First-principles data

r²SCAN run on ordered Mg0.4Cd0.6S [#166] finished: lattice parameter along the a axis = 3.790 Å, unit-cell edge length c = 46.48 Å, density = 4.707 g/cc, mean distance to the closest neighbouring atom = 2.663 Å, minimum distance from Mg to its nearest neighbors = 2.631 Å, maximum first-shell Mg–neighbour separation r_max = 2.632 Å